LiHg3 in P63/mmc
functional: r2SCAN meta-GGA
555 nm reflectivity contrast between light polarizations: 3 points
intermediate-to-maximum principal plasma frequency ratio: 0.81

cubic intermetallic Li2ZnGa in F-43m, No. 216, wavelength: 555, thickness: 10
functional: GGA-PBEsol
555 nm reflectivity contrast between light polarizations: 0 points

monoclinic dysprosium scandium sulfide (Dy3Sc2S6) in C2/m, No. 12, wavelength: 555, thickness: 200
functional: GGA-PBEsol
555 nm reflectivity contrast between light polarizations: 4 points